Calculated properties

Within DFT-LDA, cation-codoped polar orthorhombic ZrO<sub>2</sub> containing Ba (3.12% of cation sites) and W (3.12% of cation sites) (no applied stress, one quasirandom Zr<sub>30</sub>BaWO<sub>64</sub> supercell, single-domain homogeneous reversal by way of the T phase (P4_2/nmc)) (remark: the same calculation in r2SCAN+rVV10 missed its lab check; real films switch at far lower fields) is found to have an intrinsic coercive field from the path's steepest slope (forward) of 8.7 MV/cm and an intrinsic coercive field from the path's steepest slope (backward) of 9.2 MV/cm. One Ar atom in Y<sub>2</sub>O<sub>3</sub> glass (guest at the saddle point, in the migration bottleneck of one glass model, centred 1.69 Å from the nearest atom before gas insertion, tightest contact Ar to O 2.68 Å) was studied in r²SCAN+rVV10 (remark: a learned potential made the glass; bonds of the glass change; what the saddle joins is unconfirmed; a lower path may be missing; the top is approximate, as no saddle converged), where its harmonic wavenumber of the guest with the glass held still (highest mode) equals 290 cm-1 and its harmonic wavenumber of the guest with the glass held still (2nd highest mode) equals 190 cm-1. Within r²SCAN+rVV10, the reaction Si-O + CH3OH → Si-OCH3 + H-O of one molecule with one Si-O bond in HfSiO<sub>4</sub> glass (at one 1.59 Å bond picked for a low product, with the attacked Si bonded to 4 O, and the leaving O to 1 Si and 1 Hf at an angle of 103° to the bond, in the product) (remark: a learned potential made the glass; other bonds change too) is found to have a Bader charge of the attacked Si of 3.23 e, a Bader charge of the leaving O of -1.31 e, a Bader charge of the molecule's O of -1.40 e and a Bader charge of the transferred H of 0.64 e. Within r2SCAN meta-GGA, Mn on Ta's site at the stacking fault on (0001) in TaSi2 (space group P6222) (with a shift of 1/6[2-1-10]) is found to have a magnetic moment of Mn (on the site nearest the fault plane) of 2.56 μB and a magnetic moment of Mn (far from the fault) of 2.56 μB. Within r²SCAN+rVV10//rev-vdW-DF2, CH<sub>3</sub>CNHCH<sub>3</sub> on Co/Si-terminated CoSi<sub>2</sub>(110) (remark: the same calculation in rev-vdW-DF2 missed its lab check) is found to have a formation energy (against CH4(g), NH3(g) and H2(g)) of 2.39 eV. Within r²SCAN with HSE06 band edges, In-site Ni (Ni<sub>In</sub>) in InAl<sub>3</sub>P<sub>4</sub> (space group P-43m) (ordered alloy, elemental reference states for all atomic chemical potentials) (remark: not checked against measurements) is found to have a formation energy with Fermi level in mid gap of 1.56 eV and a most stable charge with Fermi level in mid gap of -1 e. Within RPBE//r²SCAN+rVV10, the etch step (*Ge)SiH2F + HF(g) + H2O(g) → *GeH + H2O(g) + SiH2F2(g) (HF breaking the last Si-Ge back bond, with H2O as the proton's relay) on Ge(111) with a monolayer of H (one on each outermost Ge atom) (periodic slab with a lateral area of 1.25 nm²) (remark: not checked against measurements) is found to have a co-adsorption energy of both molecules before reaction (negative if bound) of -0.20 eV, a reaction energy (from the separated reactants to the separated products) of -1.22 eV, a reaction energy (from the separated reactants to the adsorbed products, before desorption) of -1.03 eV and a desorption energy of both gaseous products of -0.19 eV. Within PBEsol on HSE06 geometries, an Al–H defect pair (Al<sub>Hf</sub>–H<sub>i</sub>) in HfO<sub>2</sub> (space group Pca2<sub>1</sub>) (charge -1, spin 1/2, about C1 symmetry, nucleus: Hf with 7 O at 2.05 to 2.23 Å, 3.44 Å from the atom with the most spin) (remark: this charge is never the stable one; the electron may be partly the host's own) is found to have a net spin on the atom (in its Voronoi cell) of 0.026 electrons. Y+V co-substituted Hf<sub>0.5</sub>Zr<sub>0.5</sub>O<sub>2</sub> with the tetragonal P42/nmc structure (cation-site fractions: 9.38% Y, 9.38% V) (fully relaxed, single Hf<sub>13</sub>Zr<sub>13</sub>Y<sub>3</sub>V<sub>3</sub>O<sub>64</sub> SQS) was studied in r²SCAN+rVV10, where its volume per cation site equals 33.64 Å³. Within HSE06 hybrid DFT, interstitial O near the a-SiO<sub>2</sub>/a-InGaZnO<sub>4</sub> interface (model 2) (in amorphous InGaZnO<sub>4</sub>, 4.0 Å from interface 2, coordinated by 2 In and 1 Zn in charge state +2 and by 2 In and 1 Zn in charge state -2) (remark: one site in one model; the defect moves or rebonds away from this site; this method missed its lab check; includes rebonding) is found to have a vertical level above valence band of amorphous InGaZnO4 (charge +1 to 0) of 2.90 eV, a relaxation energy after the vertical transition (charge +1 to 0) of 1.71 eV and a mass-weighted displacement ΔQ between the charge states (+1/0) of 7.0 amu^½ Å. A C atom (bonded to 3 H and C; 2.1 Å above the adsorbate-free surface's top heavy atom; one of 2 alike) of intact adsorbed GaEt3 on bare monoclinic ZrO2(-111) (coverage 0.75 per nm²) was studied in PBEsol ΔSCF on r²SCAN+rVV10 geometries (remark: not checked against measurements), where its core-level C 1s binding-energy shift (relative to C bonded to 3 H and C in gaseous GaEt3) equals -1.17 eV. Vacancy-mediated migration of Sb in NiSi (space group Pnma) (Si sublattice, paired with V_Si, lattice parameters b < a < c, rich limits at the elemental references or the onset of spontaneous vacancy formation, other compounds not considered) was studied in optB86b-vdW on r²SCAN geometries (remark: the same calculation in r2SCAN missed its lab check; an upper bound; diffusion in real samples may be far faster), where its activation energy of diffusion with equilibrium vacancies (Ni-rich) equals 1.75 eV and its activation energy of diffusion with equilibrium vacancies (Si-rich) equals 2.73 eV. Within rev-vdW-DF2, the band of the C-C stretch of CH bonded to two C and Hf (the lower in wavenumber of 2 such; 2 modes per cell) at the reacting site after the step O-H* + HfCp2Me2 → O-Hf(C5H5)2Me* + CH4 on (101)-oriented alpha-cristobalite SiO<sub>2</sub> with 4.9 Q3 Si-OH surface sites per nm² (lateral cell size 1.6 nm²) (remark: not checked against measurements; the product may have lower forms) is found to have an infrared intensity (per cell, field normal to the surface) of 0.9 km/mol. Within HSE06 hybrid DFT, Si-site Mo (Mo<sub>Si</sub>) in 4H-SiC (4H polytype, charge 0, spin 1, on the quasi-cubic site of Si, about C3v symmetry, nucleus: C with 3 Si at 1.86 to 1.87 Å and 1 Mo at 2.02 Å, 2.02 Å from the atom with the most spin, mean of 3 alike) is found to have a principal ¹³C hyperfine value (smallest in size) of -11.2 MHz, a principal ¹³C hyperfine value (middle in size) of -12.7 MHz, a principal ¹³C hyperfine value (largest in size) of -13.5 MHz and a core-polarization part of the isotropic ¹³C hyperfine coupling of 1.08 MHz. A surface N atom (bonded to 2 Si, and to W of the adsorbate; level with the adsorbate-free surface's top heavy atom; one of 2 alike) beside reacted WF6 (split into F4W (on N) and 2 × F (on Si)) on bare (10-10) β-Si<sub>3</sub>N<sub>4</sub> (areal coverage of 0.76 per square nanometer) was studied in HSE06 ΔSCF on r²SCAN+rVV10 geometries (remark: its lab check passed, but had no case like this; other products may be lower; less sure, as electrons probably drifted into a level that the hole pulls down), where its core-level N 1s binding energy (from the vacuum level of the adsorbate-free surface, calibrated to one measured line) equals 403.21 eV and its core-level N 1s binding-energy shift (relative to the substrate's own line) equals -0.38 eV. Within RPBE on r²SCAN geometries, Nb-site Y (Y<sub>Nb</sub>) in NbN (space group P-6m2) (Δμ<sub>i</sub> ≤ 0 and vacancy E<sub>f</sub> ≥ 0 as the only bounds on the rich limits, no limits from other compounds) (remark: not checked against measurements) is found to have a solution energy (Nb-rich, Y from bulk Y) of 1.23 eV and a solution energy (N-rich, Y from bulk Y) of -0.67 eV. Within r²SCAN+rVV10 with HSE06 band edges, the Au interstitial (Au<sub>i</sub>) in As<sub>2</sub>Se<sub>3</sub> (space group C2/m) (remark: a lower state may be missing; spin-orbit coupling matters here, and is left out; less sure for a partly filled d or f shell; this method missed its lab check) is found to have a transition level above valence band (+1/-1) of 0.61 eV and a transition level below conduction band (+1/-1) of 0.45 eV. Within r2SCAN meta-GGA, one impact of a neutral 15 eV Ar atom on GaN(0001) covered with ¾ Cl per top-layer Ga (perpendicular impact 0.1 Å from the topmost atom (Cl), trajectory 0.13 Å from Cl at +2.1 Å relative to the top and 0.40 Å from Ga at the top, substrate T = 0 K) (remark: not checked against measurements; one trajectory, not a mean; too near zero to tell its sign) is found to have a lasting energy change (of the relaxed slab and whatever left it, at rest, over the untouched slab and the free projectile) of 0.01 eV. an N vacancy with added H near the Al<sub>2</sub>O<sub>3</sub>/GaN(0001) interface (in the GaN, 0.9 Å away from interface 2 with Al<sub>2</sub>O<sub>3</sub>, nitrogen face (000-1)) was studied in HISS (remark: one site in one model; shallow levels aren't counted; the passivant doesn't stay bonded at the defect), where its stable charge with the Fermi level at the VBM of GaN equals 4 e and its stable charge with the Fermi level at the CBM of GaN equals 0.00 e. V_O with 2 added H near the a-HfO<sub>2</sub>/a-Al<sub>2</sub>O<sub>3</sub> interface (depth in a-Al<sub>2</sub>O<sub>3</sub> = 0.1 Å, relative to interface 1) was studied in HISS (remark: one site in one model; the passivant doesn't stay bonded at the defect; includes a wider rearrangement of the stack; the same calculation in HSE06 missed its lab check), where its transition level above valence band of amorphous HfO2 (+4/+2) equals 3.76 eV. Within HSE06 on r²SCAN geometries, the F-43m phase of AlAs with Cd-for-Al substitution at 6.25% of the Al positions (doping level 1.4×10²¹ cm⁻³) (regularly spaced neutral dopants, constrained to the pristine r2SCAN cell, no SO coupling) (remark: not checked against measurements) is found to have a shift of the valence band edge on doping (aligned at the host's cores) of 0.210 eV, a spectral weight kept by the valence band edge of 84 %, a share of the valence band edge on Cd of 5.9 %, a shift of the conduction band edge on doping (aligned at the host's cores) of 0.095 eV, a spectral weight kept by the conduction band edge of 97 % and a share of the conduction band edge on Cd of 3.1 %. Within PBEsol on HSE06 geometries, a Ga–Ga defect pair (Ga<sub>Si</sub>–Ga<sub>Si</sub>) in zinc-blende SiGe (an ordered alloy, charge -1, spin 1/2, about C2v symmetry, nucleus: Si with 4 Ge at 2.39 to 2.41 Å, 6.1 Å from the atom with the most spin, mean of 4 alike) (remark: the cell is far too small for this state; the isotropic part lacks core polarization) is found to have an isotropic ²⁹Si hyperfine coupling a of -1.33 MHz and an axial ²⁹Si hyperfine coupling b (A∥ = a + 2b) of -1.37 MHz. Zn at the Σ9 (111)/(-1-15)[1-10] asymmetric tilt grain boundary in fcc Cu (substituting on the most open Cu site, one solute atom per 1.00 nm²) was studied in r2SCAN meta-GGA (remark: this method missed its lab check), where its segregation energy from a substitutional site in bulk Cu (negative if bound) equals -0.12 eV. Within r2SCAN meta-GGA, interstitial O in MoN (space group Pnma) (most stable site, O takes a site of N and pushes that atom out, O next to 6 Mo and 4 N, host N displaced off the lattice sites) is found to have a shortest O-Mo distance of 2.23 Å, a shortest O-N distance of 2.75 Å and a distance of O from the nearest ideal N site (a vacated one) of 0.05 Å. Within harmonic transition-state theory on rev-vdW-DF2, the loss of one H atom from adsorbed BH<sub>3</sub> to the Ir(111) surface, leaving BH<sub>2</sub>* and H*, at a boron precoverage of 21.3 atoms per nm² (simulation cell of 1.03 nm² in the surface plane) (remark: this method missed its lab check on clean surfaces' barriers; the surface itself rearranges; the layer rearranges into a higher form than its reference, and a lower one may exist; the search may have missed a lower arrangement of the layer) is found to have a log10 of the forward rate constant in s⁻¹ (200 °C) of 10.7, a log10 of the forward rate constant in s⁻¹ (300 °C) of 11.2, a log10 of the forward rate constant in s⁻¹ (400 °C) of 11.6, a log10 of the backward rate constant in s⁻¹ (300 °C, per site at unit coverages) of 3.7 and a log10 of the reaction probability per collision from the gas (300 °C) of 0.0. Within r²SCAN+rVV10, the reaction P=O + H2 → P(H)-OH of one molecule with one P=O bond in Si<sub>28</sub>B<sub>6</sub>P<sub>4</sub>O<sub>75</sub> model of BPSG with three B and two P for every 14 Si (at one 1.46 Å bond picked for a low transition state, with the attacked P bonded to O at 1.46, O at 1.55, O at 1.57 and O at 1.57 Å, and the double bond's O to 1 P, before the molecule comes) (remark: the glass is a bond-switching model) is found to have a Bader charge of the attacked P of 3.77 e and a Bader charge of the double bond's O of -1.48 e. The reaction O-H* + ZrCl4 → O-ZrCl3* + HCl (first ligand exchange) on hydroxylated β-Ga2O3(010), with 5.8 terminal OH and 5.8 bridging OH per nm² (1.37 nm² cell) was studied in HSE06-D3(BJ)//r²SCAN+rVV10 (remark: r2SCAN+rVV10 missed its lab check on barriers; other bonds change too; the path ends above the lowest product, and the step's own rise may be far lower), where its overall barrier (largest rise from any state to a later one, desorption included) equals 0.98 eV. N diffusion along the coherent interface of Ir(111) with Ru(0001) (commensurate 1:1 supercell, rotated 0°, with Ru strained 0.5%/0.5%) was studied in r2SCAN meta-GGA (remark: this method missed its lab check; an idealized interface), where its migration barrier of the interstitial N (along [-101]) equals 1.68 eV and its migration barrier of the interstitial N (along [1-21]) equals 1.68 eV. An H atom (neighbours Zn at 1.56 Å (which has 2 O); nearest O at 2.84 and 3.00 Å) at an O vacancy with one H 2.6 Å away (charge -1; as H on metal; the missing O was bonded to 4 Zn; the metals nearest to the vacant site are Zn at 1.5 Å, Zn at 1.6 Å, Zn at 1.8 Å, Zn at 2.1 Å and Zn at 3.5 Å) in amorphous ternary oxide containing gallium and zinc in a mole ratio of 1 to 2 was studied in LAK on r²SCAN geometries (remark: such values missed their lab check, which had only other elements; a learned potential made the glass; metals trap two of the electrons, and in HSE06 such forms are almost never as stable as charge +1), where its quadrupole coupling C_Q of ²H equals 0.069 MHz and its field-gradient asymmetry η equals 0.01. A N–vacancy defect pair (N<sub>P</sub>–V<sub>Ga</sub>) in zinc-blende GaP (space group F-43m) (q = -3, C3v) was studied in r2SCAN meta-GGA, where its mean distance from N to 3 Ga neighbours (for the defect's N, 64-site cell, one k-point) equals 1.919 Å and its net spin moment equals 0 μB. aqueous peracetic acid oxidizing the Si-Si bond of the SiGe model cluster Si(OH)<sub>3</sub>-Si(SiH<sub>3</sub>)<sub>2</sub>GeH<sub>3</sub> (3 extra explicit H2O, [etchant] = 1 M, multistep oxidation pathway) was studied in PBE0-D3(BJ)/SMD//B3LYP-D4 (remark: this method missed its lab check), where its Gibbs energy of the reactant complex relative to the separated reactants (25 °C) equals 5.6 kJ/mol, its Gibbs energy of the first transition state relative to the separated reactants (Si-O forms and H transfer, 25 °C) equals 68.7 kJ/mol, its Gibbs energy of the first intermediate relative to the separated reactants (adduct, 25 °C) equals 56.7 kJ/mol, its Gibbs energy of the second intermediate relative to the separated reactants (adduct, 25 °C) equals 42.7 kJ/mol, its Gibbs energy of the third transition state relative to the separated reactants (Si-O forms, Si-Si breaks, O-O breaks and H transfer, 25 °C) equals 55.0 kJ/mol and its Gibbs energy of the product complex relative to the separated reactants (25 °C) equals -484.8 kJ/mol. aqueous-phase scission of the silicon–germanium bond in Si(GeH<sub>3</sub>)(OH)<sub>2</sub>-GeH<sub>3</sub> (a molecular model for SiGe) by HF (microsolvated by 2 extra waters, 1 mol/L etchant, associative route) was studied in LC-ωPBE-D3(BJ)/SMD//B3LYP-D4 (remark: this method missed its lab check; the change with temperature is unreliable; ωB97M-V's barriers for Ge and SiGe are far above those from measured etch rates), where its log10 of the Eyring rate per bond in s⁻¹ (80 °C, 1 mol/L of etchant) equals -1.5.